- non-crystalline SiOₓ of composition x = 1.75 (Si$_{40}$O$_{70}$ cell), reaction Si-Si + H2O → Si-OH + H-Si of one molecule with one Si-Si bond, lowest-lying among such bonds considered: r2SCAN+rVV10 (remark: this method missed its lab check on reaction energies; the glass is a bond-switching model) ΔE$_r$ with respect to the isolated gas molecule and the empty glass host (exothermic if < 0) -0.73 eV